{"formula": "Li2TaNbO6", "sg": "No. 146", "case": "+2.25% biaxial strain in the (10-10) plane, other dimensions held", "xc": "HSE06@PBE", "calculated minimum direct energy gap [eV]": 6.052}
{"formula": "monoclinic LiYO2", "sg": "No. 14", "case": "-2.4% biaxial strain in the (001) plane", "xc": "GLLB-SC", "remark": "doubtful", "orientationally averaged effective hole mass (harmonic average) [m0]": 1.663}